Calculated properties

When Ca-doped wurtzite ZnO with Ca on 25% of cation sites (stress-free, one quasi-random Zn36Ca12O48 cell, single domain) is calculated with DFT (PBEsol) (remark: not checked against measurements), the piezoelectric stress coefficient e33 is 1.72 C/m², the piezoelectric stress coefficient e31 is -0.61 C/m², the piezoelectric stress coefficient e15 is -0.42 C/m² and the effective e31 of a clamped film is -1.87 C/m².
We ran DFT (PBEsol) on wurtzite AlN with Zn on 8.33% of the cation sites and Si on 8.33% of the cation sites (stress-free, one quasi-random Al40Zn4Si4N48 cell, single domain) (remark: not checked against measurements) and found that its piezoelectric stress coefficient e33 is 1.48 C/m², its piezoelectric stress coefficient e31 is -0.61 C/m², its piezoelectric stress coefficient e15 is -0.34 C/m² and its effective e31 of a clamped film is -1.06 C/m².
When polar Pca2₁ HfO2 containing Y on 12.5% of cation sites together with compensating O-site vacancies on 3.12% of O sites ((111) film at +2% biaxial strain, one quasi-random Hf28Y4O62 cell, single domain, axis 1 the long one and 3 along the polarization as counted from fluorite) is calculated with DFT (r2SCAN) (remark: not checked against measurements; functionals disagree widely), the piezoelectric stress coefficient e33 is -1.55 C/m².
We ran r²SCAN+rVV10 on La-doped ferroelectric orthorhombic HfO2 (Pca2_1) with 12.5% of the cations substituted, the dopants clustered on neighboring sites and charge-compensating vacancies on 3.12% of the O sites (stress-free, Hf28La4O62 cell, single domain, axis 1 the long one and 3 along the polarization as counted from fluorite) (remark: not checked against measurements; the polar phase is strongly distorted; functionals disagree widely) and found that its piezoelectric stress coefficient e33 is -1.00 C/m².
When GaN (wurtzite), Zn content 4.17% and Si content 4.17% of cation sites (stress-free, one quasi-random Ga44Zn2Si2N48 cell, single domain) is calculated with DFT (r2SCAN) (remark: not checked against measurements), the piezoelectric stress coefficient e33 is 0.72 C/m², the piezoelectric stress coefficient e31 is -0.41 C/m², the piezoelectric stress coefficient e15 is -0.28 C/m² and the effective e31 of a clamped film is -0.58 C/m².
When Sc-doped wurtzite AlN with Sc on 41.7% of cation sites ((0001) film at -2% biaxial strain, one quasi-random Al28Sc20N48 cell, single domain) is calculated with DFT (PBEsol) (remark: not checked against measurements), the piezoelectric stress coefficient e33 is 2.18 C/m², the piezoelectric stress coefficient e31 is -0.79 C/m², the piezoelectric stress coefficient e15 is -0.34 C/m² and the effective e31 of a clamped film is -2.28 C/m².
We ran hybrid DFT (HSE06) on AlN (wurtzite), Mg content 37.5% and W content 12.5% of cation sites (stress-free, one quasi-random Al24Mg18W6N48 cell, single domain) (remark: not checked against measurements) and found that its piezoelectric stress coefficient e33 is 2.27 C/m², its piezoelectric stress coefficient e31 is -0.40 C/m², its piezoelectric stress coefficient e15 is -0.24 C/m² and its effective e31 of a clamped film is -1.83 C/m².
We ran DFT (PBEsol) on AlN (wurtzite), Ca content 16.7% and Si content 16.7% of cation sites (stress-free, one quasi-random Al32Ca8Si8N48 cell, single domain) (remark: not checked against measurements; functionals disagree widely) and found that its piezoelectric stress coefficient e33 is 1.19 C/m².
When polar Pca2₁ ZrO2 containing In on 6.25% of cation sites together with compensating O-site vacancies on 1.56% of O sites ((001) film at 0% biaxial strain, one quasi-random Zr30In2O63 cell, single domain, axis 1 the long one and 3 along the polarization as counted from fluorite) is calculated with r²SCAN+rVV10 (remark: not checked against measurements), the piezoelectric stress coefficient e33 is -1.36 C/m², the piezoelectric stress coefficient e31 is -1.42 C/m², the piezoelectric stress coefficient e32 is -1.61 C/m², the piezoelectric stress coefficient e15 is -0.15 C/m² and the piezoelectric stress coefficient e24 is 0.70 C/m².
When AlN (wurtzite), Zn content 6.25% and W content 2.08% of cation sites (stress-free, one quasi-random Al44Zn3WN48 cell, single domain) is calculated with DFT (PBEsol) (remark: not checked against measurements), the piezoelectric stress coefficient e33 is 1.63 C/m², the piezoelectric stress coefficient e31 is -0.64 C/m², the piezoelectric stress coefficient e15 is -0.32 C/m² and the effective e31 of a clamped film is -1.18 C/m².
When GaN (wurtzite), Zn content 4.17% and Hf content 4.17% of cation sites (stress-free, one quasi-random Ga44Zn2Hf2N48 cell, single domain) is calculated with DFT (r2SCAN) (remark: not checked against measurements), the piezoelectric stress coefficient e33 is 0.82 C/m², the piezoelectric stress coefficient e31 is -0.41 C/m², the piezoelectric stress coefficient e15 is -0.27 C/m² and the effective e31 of a clamped film is -0.64 C/m².
When polar orthorhombic (Pca21) Hf0.5Zr0.5O2 ((011) film at 0% biaxial strain, one quasi-random Hf16Zr16O64 cell, single domain, axis 1 the long one and 3 along the polarization as counted from fluorite) is calculated with DFT (LDA) (remark: not checked against measurements), the piezoelectric stress coefficient e33 is -1.61 C/m², the piezoelectric stress coefficient e31 is -1.24 C/m², the piezoelectric stress coefficient e32 is -1.52 C/m², the piezoelectric stress coefficient e15 is -0.17 C/m² and the piezoelectric stress coefficient e24 is 0.74 C/m².
We ran DFT (PBEsol) on w-Zn0.67Mg0.33O with 2.08% S on the anion sublattice (stress-free, one quasi-random Zn32Mg16O47S cell, single domain) (remark: not checked against measurements) and found that its piezoelectric stress coefficient e33 is 1.39 C/m², its piezoelectric stress coefficient e31 is -0.62 C/m², its piezoelectric stress coefficient e15 is -0.46 C/m² and its effective e31 of a clamped film is -1.37 C/m².
When AlN (wurtzite), B content 12.5% and Gd content 12.5% of cation sites (stress-free, one quasi-random Al36B6Gd6N48 cell, single domain) is calculated with DFT (r2SCAN) (remark: not checked against measurements), the piezoelectric stress coefficient e33 is 1.53 C/m², the piezoelectric stress coefficient e31 is -0.55 C/m², the piezoelectric stress coefficient e15 is -0.43 C/m² and the effective e31 of a clamped film is -1.17 C/m².
We ran DFT (r2SCAN) on polar Pca2₁ HfO2 containing Ba on 9.38% of cation sites together with compensating O-site vacancies on 4.69% of O sites (stress-free, one quasi-random Hf29Ba3O61 cell, single domain, axis 1 the long one and 3 along the polarization as counted from fluorite) (remark: not checked against measurements; a more distorted form of the stress-free polar phase is lower) and found that its piezoelectric stress coefficient e33 is -1.72 C/m², its piezoelectric stress coefficient e31 is -2.07 C/m², its piezoelectric stress coefficient e32 is -1.88 C/m², its piezoelectric stress coefficient e15 is -0.34 C/m² and its piezoelectric stress coefficient e24 is 0.30 C/m².
When wurtzite GaN with Li on 8.33% of the cation sites and P on 8.33% of the cation sites (stress-free, one quasi-random Ga40Li4P4N48 cell, single domain) is calculated with r²SCAN+rVV10 (remark: not checked against measurements; functionals disagree widely), the piezoelectric stress coefficient e33 is 0.48 C/m².